formula, case, method, remark, result
"slab model of the orthorhombic Pca21 HfO2 (111) surface (free-standing, 3 cation layers)", "spontaneous polarization along c, (1×2) supercell, 1 O²⁻/90 Å² shifted from the − face to the + face", HSE06 on r2SCAN+rVV10 geometries, not checked against measurements; the k-mesh can miss a band edge, ionization potential of the positively poled surface 7.65 eV; ionization energy (IE) at the face with negative polarization charge 7.42 eV; χ (P⁺ surface) 2.09 eV; P− surface electron affinity 1.86 eV; computed electronic band gap (counting any surface states) 5.5 eV
a-InGaZnO4 (cooling rate 3 K/ps), "Ga atom (bonded to 5 O; 3.55 Å from the defect) at interstitial H (charge -1; as a hydroxyl; nearest metals Zn at 2.3 Å, Zn at 2.6 Å, Zn at 2.6 Å, In at 2.7 Å and Zn at 2.9 Å)", r²SCAN, "not checked against measurements; a learned potential made the glass; metals trap two of the electrons, and in HSE06 such forms are almost never as stable as charge +1; includes a lasting rearrangement of the glass; without the cell's charged background, about 0.2 eV higher per unit of positive charge; with the core hole its sign may differ", "ΔEB(Ga 1s, initial state) with respect to the pristine-film Ga average -0.02 eV; initial-state Ga 1s core-level binding energy shift relative to the same atom in the defect-free structure 0.10 eV"